Simulation summary

At the PBE+D3(BJ) level, TiPtTe4 in C2/m (remark: doubtful: the cell and its end members may not have kept one structure) shows a formation energy referenced to the P-3m1 phases of PtTe<sub>2</sub> and TiTe<sub>2</sub> of 122.0 meV per atom.